Computed values

YBiCl₆ (Amm2, no. 38), (100) slab, against: GaAs / band alignment (HSE06, as a correction to r²SCAN+rVV10) / HSE06 conduction band offset relative to GaAs 0.32 eV / HSE06 hole injection barrier from GaAs 2.30 eV / lower of the HSE06 electron and hole injection barriers from GaAs 0.32 eV